Calculated properties

We ran r2SCAN on trigonal Ti2Mn4Al3 (P-3m1, No. 164) and found that its average volume per atom is 14.2 Å³ per atom.
We ran r2SCAN on tetragonal Ba2Pt4GaGe3 (P-4m2, No. 115) and found that its average volume per atom is 20.9 Å³ per atom.
We ran r²SCAN+rVV10 on triclinic Li3Pu2Br8 (P-1, No. 2) and found that its average volume per atom is 28.0 Å³ per atom.
We ran r²SCAN+rVV10 on orthorhombic Na2InSn2Cl7 (Imm2, No. 44) and found that its average volume per atom is 29.6 Å³ per atom.